{"formula": "triclinic Mg4Ge2SnSiN8", "sg": "P1", "xc": "LDA", "E_mix (ref. Mg2GeSiN4 and Mg2GeSnN4, both Pc) [meV per atom]": 18.25}